* trigonal Sc3Ir2Ga3 [P31m, No. 157], lanthanum at the scandium position (La(Sc)), 1 out of 9: vdW-DF-C09 near-Fermi-level density of states (DOS, window half-width ≈ 0.4 eV) 0.531 states/eV per atom
* monoclinic Pt3Cu2Al10 [C2/m, No. 12]: HISS (remark: doubtful) near-Fermi-level density of states (DOS, window half-width ≈ 0.4 eV) 0.304 states/eV per atom
* trigonal Ni2Au3CuSn6 [P-31m, No. 162]: DFT-r2SCAN near-Fermi-level density of states (DOS, window half-width ≈ 0.4 eV) 0.390 states/eV per atom
* orthorhombic La5Ru2Ga [Fmmm, No. 69]: MS-B86bl near-Fermi-level density of states (DOS, window half-width ≈ 0.4 eV) 0.871 states/eV per atom
* MgYSn2 [I-42m]: DFT-r2SCAN near-Fermi-level density of states (DOS, window half-width ≈ 0.4 eV) 0.247 states/eV per atom
* tetragonal Sc4CBi2 [I4/mmm, No. 139]: N12 near-Fermi-level density of states (DOS, window half-width ≈ 0.4 eV) 0.757 states/eV per atom
* trigonal Nb3Si5C8 [P3m1, No. 156], nitrogen at the carbon position (N(C)) (site 4 of 8), x_N = 12.5%: HSEsol near-Fermi-level density of states (DOS, window half-width ≈ 0.4 eV) 0.307 states/eV per atom
* cubic Ni3ZnN [Pm-3m, No. 221], oxygen at the nitrogen position (O(N)), 1 out of 8: DFT (LDA) near-Fermi-level density of states (DOS, window half-width ≈ 0.4 eV) 0.739 states/eV per atom